DFT results

r²SCAN gives LaCo2Al2B in P4/mmm, No. 123 an unscreened plasma energy of the conduction electrons of 3.55 eV, a lowest bare plasma energy over all polarisations of 3.27 eV, a ħω of the lowest plasmon of 14.83 eV, a fraction of incident sunlight absorbed by an opaque specimen of 51 %, a VLT (10 nm film) of 30 % and a bandwidth of hyperbolic dispersion of 0.00 eV.
r²SCAN predicts that Pd8ZnSb2 in C2/m, No. 12 has an unscreened plasma energy of the conduction electrons of 4.56 eV, a lowest bare plasma energy over all polarisations of 4.10 eV, a quasi-static Q_LSPR (−ε1/ε2) at 633 nm of 0.25, a fraction of incident sunlight absorbed by an opaque specimen of 38 %, a VLT (10 nm film) of 27 % and a bandwidth of hyperbolic dispersion of 0.00 eV.
r²SCAN gives Hf3Zr3AlBi2 in P-62m, No. 189 an unscreened plasma energy of the conduction electrons of 1.49 eV, a lowest bare plasma energy over all polarisations of 0.94 eV, a ħω of the lowest plasmon of 16.68 eV, a fraction of incident sunlight absorbed by an opaque specimen of 47 %, a VLT (10 nm film) of 23 % and a bandwidth of hyperbolic dispersion of 0.00 eV.
r²SCAN predicts that Mn2Ni9Ge in P4/mmm, No. 123 has an unscreened plasma energy of the conduction electrons of 4.85 eV, a lowest bare plasma energy over all polarisations of 4.68 eV, a ħω of the lowest plasmon of 12.75 eV, a quasi-static Q_LSPR (−ε1/ε2) at 633 nm of 0.15, a fraction of incident sunlight absorbed by an opaque specimen of 37 % and a VLT (10 nm film) of 17 %.
r²SCAN gives Ca3Cu4Ga2 in C2/m, No. 12 an unscreened plasma energy of the conduction electrons of 4.00 eV, a lowest bare plasma energy over all polarisations of 2.26 eV, a ħω of the lowest plasmon of 3.32 eV, an optical transparency window width ΔE above the plasmon of 0.00 eV, a quasi-static Q_LSPR (−ε1/ε2) at 633 nm of 0.75 and a fraction of incident sunlight absorbed by an opaque specimen of 33 %.
r²SCAN gives Ti4Ta2C5 in C2/m, No. 12 an unscreened plasma energy of the conduction electrons of 3.65 eV, a lowest bare plasma energy over all polarisations of 3.24 eV, a ħω of the lowest plasmon of 22.44 eV, a fraction of incident sunlight absorbed by an opaque specimen of 48 %, a VLT (10 nm film) of 27 % and a bandwidth of hyperbolic dispersion of 0.00 eV.
r²SCAN predicts that Nb3CTe3 in P21/m, No. 11 has an unscreened plasma energy of the conduction electrons of 2.50 eV, a lowest bare plasma energy over all polarisations of 1.75 eV, a ħω of the lowest plasmon of 19.37 eV, a fraction of incident sunlight absorbed by an opaque specimen of 50 %, a VLT (10 nm film) of 30 % and a bandwidth of hyperbolic dispersion of 0.00 eV.
r²SCAN gives Ti2Ta3W2 in C2/m, No. 12 an unscreened plasma energy of the conduction electrons of 4.89 eV, a lowest bare plasma energy over all polarisations of 3.83 eV, a ħω of the lowest plasmon of 14.87 eV, a quasi-static Q_LSPR (−ε1/ε2) at 633 nm of 0.13, a fraction of incident sunlight absorbed by an opaque specimen of 37 % and a VLT (10 nm film) of 25 %.
r²SCAN gives Ba2ScPt4Sn3 in P-4m2 an unscreened plasma energy of the conduction electrons of 3.34 eV, a lowest bare plasma energy over all polarisations of 2.14 eV, a ħω of the lowest plasmon of 11.91 eV, a quasi-static Q_LSPR (−ε1/ε2) at 633 nm of 0.27, a fraction of incident sunlight absorbed by an opaque specimen of 45 % and a VLT (10 nm film) of 39 %.
r²SCAN predicts that Y3ScIr4 in P4/mmm, No. 123 has an unscreened plasma energy of the conduction electrons of 5.34 eV, a lowest bare plasma energy over all polarisations of 4.79 eV, a ħω of the lowest plasmon of 11.65 eV, a quasi-static Q_LSPR (−ε1/ε2) at 633 nm of 0.88, a fraction of incident sunlight absorbed by an opaque specimen of 36 % and a VLT (10 nm film) of 45 %.
r²SCAN gives ScHfCo2 in Fm-3m an unscreened plasma energy of the conduction electrons of 5.01 eV, a ħω of the lowest plasmon of 13.94 eV, a fraction of incident sunlight absorbed by an opaque specimen of 51 %, a VLT (10 nm film) of 27 % and a mean interband ε″ (800–2500 nm) of 6.5.
r²SCAN gives ScAlGe2 in P4/mmm, No. 123 an unscreened plasma energy of the conduction electrons of 7.92 eV, a lowest bare plasma energy over all polarisations of 7.33 eV, a ħω of the lowest plasmon of 16.30 eV, a quasi-static Q_LSPR (−ε1/ε2) at 633 nm of 0.74, a fraction of incident sunlight absorbed by an opaque specimen of 26 % and a VLT (10 nm film) of 18 %.
r²SCAN gives ErCu2Ge2 in I4/mmm, No. 139 an unscreened plasma energy of the conduction electrons of 4.74 eV, a lowest bare plasma energy over all polarisations of 4.34 eV, a ħω of the lowest plasmon of 16.50 eV, an onset of interband transitions of 0.34 eV, a quasi-static Q_LSPR (−ε1/ε2) at 633 nm of 0.12 and a fraction of incident sunlight absorbed by an opaque specimen of 44 %.
r²SCAN predicts that U2PS in R-3m, No. 166 has an unscreened plasma energy of the conduction electrons of 4.19 eV, a lowest bare plasma energy over all polarisations of 4.03 eV, a ħω of the lowest plasmon of 13.17 eV, a fraction of incident sunlight absorbed by an opaque specimen of 53 %, a VLT (10 nm film) of 52 % and a bandwidth of hyperbolic dispersion of 0.00 eV.
r²SCAN gives Mg2ZnAl in Amm2, No. 38 an unscreened plasma energy of the conduction electrons of 7.66 eV, a lowest bare plasma energy over all polarisations of 6.66 eV, a ħω of the lowest plasmon of 12.56 eV, a quasi-static Q_LSPR (−ε1/ε2) at 633 nm of 0.91, a fraction of incident sunlight absorbed by an opaque specimen of 20 % and a VLT (10 nm film) of 11 %.
r²SCAN gives Hf3TiSn2C2 in P3m1 an unscreened plasma energy of the conduction electrons of 4.92 eV, a lowest bare plasma energy over all polarisations of 3.28 eV, a ħω of the lowest plasmon of 17.30 eV, a fraction of incident sunlight absorbed by an opaque specimen of 46 %, a VLT (10 nm film) of 27 % and a bandwidth of hyperbolic dispersion of 0.00 eV.
r²SCAN predicts that La4MgAl2 in R-3m, No. 166 has an unscreened plasma energy of the conduction electrons of 2.64 eV, a lowest bare plasma energy over all polarisations of 2.52 eV, a ħω of the lowest plasmon of 11.38 eV, a quasi-static Q_LSPR (−ε1/ε2) at 633 nm of 0.03, a fraction of incident sunlight absorbed by an opaque specimen of 41 % and a VLT (10 nm film) of 22 %.
r²SCAN predicts that TaNbPd2 in Pmmm, No. 47 has an unscreened plasma energy of the conduction electrons of 6.43 eV, a lowest bare plasma energy over all polarisations of 6.33 eV, a ħω of the lowest plasmon of 13.82 eV, a quasi-static Q_LSPR (−ε1/ε2) at 633 nm of 0.68, a fraction of incident sunlight absorbed by an opaque specimen of 33 % and a VLT (10 nm film) of 23 %.
r²SCAN predicts that Y2ThSi4 in Immm has an unscreened plasma energy of the conduction electrons of 3.65 eV, a lowest bare plasma energy over all polarisations of 2.89 eV, a ħω of the lowest plasmon of 15.35 eV, a quasi-static Q_LSPR (−ε1/ε2) at 633 nm of 0.22, a fraction of incident sunlight absorbed by an opaque specimen of 44 % and a VLT (10 nm film) of 30 %.
r²SCAN predicts that Ag3In in Pmm2, No. 25 has an unscreened plasma energy of the conduction electrons of 7.91 eV, a lowest bare plasma energy over all polarisations of 7.25 eV, a quasi-static Q_LSPR (−ε1/ε2) at 633 nm of 1.6, a fraction of incident sunlight absorbed by an opaque specimen of 20 %, a VLT (10 nm film) of 29 % and a bandwidth of hyperbolic dispersion of 0.00 eV.
r²SCAN predicts that Y4PdAg2Ga in R-3m has an unscreened plasma energy of the conduction electrons of 4.15 eV, a lowest bare plasma energy over all polarisations of 4.00 eV, a ħω of the lowest plasmon of 11.73 eV, a quasi-static Q_LSPR (−ε1/ε2) at 633 nm of 0.17, a fraction of incident sunlight absorbed by an opaque specimen of 44 % and a VLT (10 nm film) of 42 %.
r²SCAN gives AgGa3Al2 in C2/m, No. 12 an unscreened plasma energy of the conduction electrons of 7.26 eV, a lowest bare plasma energy over all polarisations of 6.52 eV, a ħω of the lowest plasmon of 13.78 eV, a quasi-static Q_LSPR (−ε1/ε2) at 633 nm of 1.8, a fraction of incident sunlight absorbed by an opaque specimen of 13 % and a VLT (10 nm film) of 10 %.
r²SCAN gives ZrCu2Zn9 in P6/mmm, No. 191 an unscreened plasma energy of the conduction electrons of 5.64 eV, a lowest bare plasma energy over all polarisations of 4.65 eV, a ħω of the lowest plasmon of 13.16 eV, a quasi-static Q_LSPR (−ε1/ε2) at 633 nm of 0.07, a fraction of incident sunlight absorbed by an opaque specimen of 32 % and a VLT (10 nm film) of 12 %.
r²SCAN predicts that ZrMnNi4 in F-43m, No. 216 has an unscreened plasma energy of the conduction electrons of 3.22 eV, a ħω of the lowest plasmon of 9.12 eV, a quasi-static Q_LSPR (−ε1/ε2) at 633 nm of 0.56, a fraction of incident sunlight absorbed by an opaque specimen of 36 %, a VLT (10 nm film) of 23 % and a mean interband ε″ (800–2500 nm) of 55.
r²SCAN gives Co2PdPt3 in P4/mmm, No. 123 an unscreened plasma energy of the conduction electrons of 6.69 eV, a lowest bare plasma energy over all polarisations of 5.23 eV, a quasi-static Q_LSPR (−ε1/ε2) at 633 nm of 0.61, a fraction of incident sunlight absorbed by an opaque specimen of 27 %, a VLT (10 nm film) of 17 % and a bandwidth of hyperbolic dispersion of 0.00 eV.
r²SCAN predicts that MgIn4Bi in Cmcm, No. 63 has an unscreened plasma energy of the conduction electrons of 5.76 eV, a lowest bare plasma energy over all polarisations of 5.10 eV, a ħω of the lowest plasmon of 11.33 eV, a quasi-static Q_LSPR (−ε1/ε2) at 633 nm of 1.3, a fraction of incident sunlight absorbed by an opaque specimen of 16 % and a VLT (10 nm film) of 14 %.
r²SCAN gives Zr3IrZn2 in P-3m1 an unscreened plasma energy of the conduction electrons of 3.14 eV, a ħω of the lowest plasmon of 15.21 eV, a quasi-static Q_LSPR (−ε1/ε2) at 633 nm of 0.10, a fraction of incident sunlight absorbed by an opaque specimen of 42 %, a VLT (10 nm film) of 23 % and a bandwidth of hyperbolic dispersion of 0.00 eV.
r2SCAN+rVV10 gives SnIrSe3 in P21/m an unscreened plasma energy of the conduction electrons of 1.76 eV, a lowest bare plasma energy over all polarisations of 1.42 eV, a ħω of the lowest plasmon of 19.35 eV, an onset of interband transitions of 0.32 eV, a fraction of incident sunlight absorbed by an opaque specimen of 58 % and a VLT (10 nm film) of 33 %.
r²SCAN gives MgNiPtGa in I-4m2 an unscreened plasma energy of the conduction electrons of 6.43 eV, a lowest bare plasma energy over all polarisations of 5.11 eV, a ħω of the lowest plasmon of 17.32 eV, a quasi-static Q_LSPR (−ε1/ε2) at 633 nm of 0.39, a fraction of incident sunlight absorbed by an opaque specimen of 37 % and a VLT (10 nm film) of 33 %.
r²SCAN predicts that SrPdCu4 in F-43m, No. 216 has an unscreened plasma energy of the conduction electrons of 4.51 eV, a ħω of the lowest plasmon of 9.61 eV, an onset of interband transitions of 0.42 eV, a quasi-static Q_LSPR (−ε1/ε2) at 633 nm of 0.68, a fraction of incident sunlight absorbed by an opaque specimen of 35 % and a VLT (10 nm film) of 32 %.
r²SCAN gives Ca2Pt2Au in C2/c, No. 15 an unscreened plasma energy of the conduction electrons of 3.43 eV, a lowest bare plasma energy over all polarisations of 2.97 eV, a ħω of the lowest plasmon of 10.69 eV, a fraction of incident sunlight absorbed by an opaque specimen of 48 %, a VLT (10 nm film) of 30 % and a bandwidth of hyperbolic dispersion of 0.00 eV.
r²SCAN gives BaCu3Zn2 in Cmcm an unscreened plasma energy of the conduction electrons of 3.75 eV, a lowest bare plasma energy over all polarisations of 2.95 eV, a ħω of the lowest plasmon of 10.19 eV, a quasi-static Q_LSPR (−ε1/ε2) at 633 nm of 0.76, a fraction of incident sunlight absorbed by an opaque specimen of 32 % and a VLT (10 nm film) of 29 %.